Calculated properties

TASK run on near-interface carbon interstitial in SiO2/4H-SiC(1-100), 1.0 Å into the amorphous SiO2 from interface 2, bonded to 1 C + 3 Si at charge +2, bonded to 1 C + 2 Si at charge -2 (remark: one site in one model; includes a wider rearrangement of the stack; the defect moves or rebonds away from this site; not converged with the cell's size; its depth differs with its charge; the same calculation in HSE06 missed its lab check) finished: effective correlation energy U_eff at charge state +1 = -0.36 eV, effective correlation energy U_eff at charge state -1 = -0.51 eV